First-principles data

compound & case & method & remark & result \\
\hline
amorphous oxide with a metal composition of In:Ga:Zn = 2:2:1 & Ga atom (bonded to 5 O; 3.96 Å from the defect) at interstitial H (charge -1; as H on metal; nearest metals Ga at 1.8 Å, Zn at 1.9 Å, In at 2.0 Å, Ga at 3.3 Å and Zn at 3.7 Å) & HSE06 on r²SCAN geometries & such values missed their lab check; a learned potential made the glass; usually not the lowest form at this charge & ⁷¹Ga C_Q 16.2 MHz \\
zinc-blende GeSi & Si-site Nb, ordered structure, charge state -1, 2 unpaired electrons, free-carrier scattering neglected, defect concentration 1 × 10²⁰ cm⁻³ & HSE06 (partly with r²SCAN force constants) + T-matrix and Boltzmann transport & the same calculation in r2SCAN missed its lab check on dopants that give free carriers; leaves out scattering by the defect's spin or reorientation; from a small supercell, whose images affect the defect strongly; the real, disordered material conducts heat much less well & lattice thermal conductivity at 300 K with defect scattering from the mass difference only 75.4 W/m-K; LTC at 300 K with the defect modelled solely by changes in interatomic force constants 49.6 W/m-K \\
bare TiN(100) & reaction [C4H10O3Si]H* + MoCl5 → [C4H10O3Si]MoCl4* + HCl at a full inhibitor layer of butyltrihydroxysilane (bound by Si(nBu)(OH)3 → SiC4H11O3* + ½ H2; 5.6 per nm²), less one molecule per cell,, 1.78 nm² cell & r²SCAN+rVV10 & - & Bader charge of the reacting O atom at the transition state -1.46 e; Bader charge of the reacting H atom at the transition state 0.55 e; Bader charge of the reacting Mo atom at the transition state 1.72 e; Bader charge of the reacting Cl atom at the transition state -0.65 e \\
pristine monoclinic HfO$_{2}$($\bar{1}$11) & Cl atom (bonded to 2 Hf of the surface) of the adsorbed product of the step MoO2Cl2 → MoO2Cl* + Cl*, areal coverage of 0.76 per square nanometer & r²SCAN ΔSCF on r²SCAN+rVV10 geometries & its lab check passed, but had no case like this; the product may have lower forms & Cl 2p3/2 binding energy (referenced to the vacuum level of the adsorbate-free surface, calibrated to one measured line) 203.46 eV \\
a-TiO$_{2}$ (4.1 OH/nm²) & reaction O-H* + Hf(NMe2)4 → O-Hf(NMe2)3* + HNMe2 (Hf(NMe2)4 = tetrakis(dimethylamido)hafnium) at a full inhibitor layer of acetic acid (bound by AcOH + OH* → C2H3O2* + H2O; 4.1 per nm²), less one molecule per cell,, in-plane cell area 1.46 nm², pressure of the gas 10 Pa & transition-state theory on optB88-vdW//r²SCAN+rVV10 & not checked against measurements; from a constrained structure, not a true saddle; one patch of a glass that a learned potential made; with estimated vibrations & log10 of net reaction events per site per second at 150 °C, disregarding competing reactions 4.1; log10 of net reaction events per site per second at 250 °C, disregarding competing reactions 4.1; log10 of net reaction events per site per second at 350 °C, disregarding competing reactions 4.0 \\
bare Co(0001) slab & HfCl4 adsorbed, in-plane cell area 0.84 nm², pressure of the gas 10 Pa & transition-state theory on r²SCAN+rVV10 & - & log10 of the equilibrium fractional coverage by the intact molecule at 250 °C, ignoring reactions 0.0 \\
gaseous MoO2Cl(OH)⁺ & doublet, cation of: chloro(hydroxo)dioxomolybdenum & ωB97X-D3(BJ) & - & zero-point energy correction 0.556 eV; lowest harmonic wavenumber ν̃_min 173 cm⁻¹; ω$_{max}$ (harmonic) 3779 cm⁻¹ \\
gas-phase abstraction pathway from WOF$_{4}$ + H to WOF$_{3}$ + HF & - & transition-state theory with Eckart tunneling on PW6B95-D3(BJ)//ωB97X-D3(BJ) & not checked against measurements; strong spin-orbit coupling is left out & log10 rate constant (cm3 molecule-1 s-1, 100 °C, high-P limit) -17.0; log10 rate constant (cm3 molecule-1 s-1, 200 °C, high-P limit) -16.0; log10 rate constant (cm3 molecule-1 s-1, 300 °C, high-P limit) -15.1; log10 rate constant (cm3 molecule-1 s-1, 400 °C, high-P limit) -14.4 \\
isolated Cu atom dissolved in sp²-bonded a-BN & charge state +1, E$_{F}$ at midgap, averaged over the lowest-energy site of each cell & r2SCAN & not checked against measurements; the glass is a bond-switching model; the guest binds to a flaw of the glass in some cells; the glass settled further in some cells & formation energy in the Cu-rich limit (bulk Cu reference) 0.81 eV; solution energy relative to a free copper atom -3.09 eV \\
Si(100)-(2×1):H with one H on each dimer atom & etch step Cl2(g) → Cl (on a further Si) + Cl (on the site's own Si and its neighbour Si), with the surface's Si-Si (the named bond) parted (the first reaction of Cl2 near the Si-Si dimer bond of (*Si)2(*SiH)SiCl), 1.18 nm² slab cell & transition-state theory on HSE06-D3(BJ)//r²SCAN+rVV10 & r2SCAN+rVV10 missed its lab check on barriers; another bond may react more easily & log10 of the reaction rate per free site (s⁻¹) from the gas at 1 Torr and 25 °C -2.8; log10 of the reaction rate per free site (s⁻¹) from the gas at 1 Torr and 250 °C -0.4; log10 of the reaction rate per free site (s⁻¹) from the gas at 1 Torr and 600 °C 1.0; log10 of the kinetic constant in s⁻¹ for the adsorbed molecule passing over the barrier at 25 °C 2.5; log10 of the kinetic constant in s⁻¹ for the adsorbed molecule passing over the barrier at 250 °C 6.7; log10 of the kinetic constant in s⁻¹ for the adsorbed molecule passing over the barrier at 600 °C 8.9 \\
gaseous [V(CF3)4]2 & - & ωB97M-V//PBE0-D3(BJ) & a ground state's spin is unsure & multiplicity of the most stable spin state 3 \\
thermal ALD, film: WSi$_{2}$, starting surface: tetragonal WSi$_{2}$(112), Si-terminated, pulse sequence: W(CH$_{3}$)$_{6}$, SiH$_{4}$ & doses: 10 Pa for 2 s then 100 Pa for 10 s, with 5 s purges & a mean-field microkinetic model on rev-vdW-DF2 (worse than guessing on published processes) & this model missed its lab check; growth from the precursor alone may be false; the model has no sink for the precursor's carbon, so any that stays limits growth; saturation is unsure, as dense layers rebuild the surface; self-limited growth, with solid C favoured; the precursor alone deposits more if its residues can form a compound & net growth per cycle of silicon at a deposition temperature of 300 °C 0.48 atoms/nm²; net growth per cycle of tungsten at a deposition temperature of 300 °C 0.24 atoms/nm² \\